- SnPd2Te4Se2 [P3m1]: MACE-MPA-0 (machine-learned potential) (remark: doubtful: it includes the strain energy of another functional's geometry) formation enthalpy -0.23 eV/atom
- Ca2BiTaO6 [P4/mmm]: GGA-PBEsol formation enthalpy -2.23 eV/atom
- CuZnTe2 [P4/mmm]: GGA-PBE (remark: doubtful: it includes the strain energy of another functional's geometry) formation enthalpy -0.05 eV/atom
- AlGaMo4C2 [P-6m2]: MACE-MPA-0 (machine-learned potential) formation enthalpy -0.18 eV/atom
- Cr3NiC4 [Pmmm]: GGA-PBEsol (remark: doubtful: it includes the strain energy of another functional's geometry) formation enthalpy 0.33 eV/atom
- CuFe2LiO6 [R32]: AM05 (remark: not the ground state) formation enthalpy -1.11 eV/atom
- Ga5YN6 [P3m1]: r²SCAN formation enthalpy -0.69 eV/atom
- TaNbN2 [Cm]: GGA-PBE formation enthalpy -1.20 eV/atom
- Sn3ZnO4 [I4mm]: SevenNet-l3i5+D3(BJ) (machine-learned potential) formation enthalpy -1.27 eV/atom
- Al3Ga3N4P2 [Cm]: LAK (remark: doubtful: it includes the strain energy of another functional's geometry) formation enthalpy -0.76 eV/atom
- WNbC2 [P-6m2]: GGA-PBE formation enthalpy -0.20 eV/atom
- Mn4Se3Te [Pmm2]: MACE-MPA-0 (machine-learned potential) formation enthalpy -0.33 eV/atom
- InSbS4 [Cmmm]: GGA-PBEsol formation enthalpy -0.14 eV/atom
- WS3 [P4/ncc]: PBE+D3(BJ) formation enthalpy -0.40 eV/atom
- PtNiGeSi [P21]: GGA-PBEsol (remark: doubtful: it includes the strain energy of another functional's geometry) formation enthalpy -0.35 eV/atom
- NiIr2PtSi4 [Pm]: PET-OMat-S (machine-learned potential) formation enthalpy -0.65 eV/atom
- Ga7P6As [Imm2]: GGA-PBE formation enthalpy -0.41 eV/atom
- ZnMg3S4 [P3m1]: GGA-PBEsol (remark: doubtful: it includes the strain energy of another functional's geometry) formation enthalpy -1.26 eV/atom
- Sc2O2Te [I4/mmm]: GGA-PBEsol formation enthalpy -2.84 eV/atom
- TiZrO4 [P-4m2]: LAK (remark: doubtful: it includes the strain energy of another functional's geometry) formation enthalpy -3.48 eV/atom [lab value: TiZrO4 (Pbcn): formation enthalpy = -2024.1 kJ/mol (298 K)]
- Hf3NbAlSi3 [Pm]: GGA-PBEsol formation enthalpy -0.74 eV/atom
- Cs2Ge2Cl3Br3 [Cm]: MACE-MPA-0 (machine-learned potential) formation enthalpy -1.38 eV/atom
- NbZr2TiSi4 [Pmmm]: PET-OMAD-S (machine-learned potential) formation enthalpy -0.56 eV/atom
- Zr2SeTe3 [Pm]: LDA (remark: doubtful: it includes the strain energy of another functional's geometry) formation enthalpy -0.97 eV/atom